Simulation summary

MnPt2Ni2 (C2/m) by r2SCAN (remark: not the ground state) -> mean distance d_avg of the 12 nearest atoms from the Mn site 2.666 Å
Fe6Co4MnNi intermetallic (C2/m) by PBEsol -> mean distance d_avg of the 12 nearest atoms from the Mn site 2.555 Å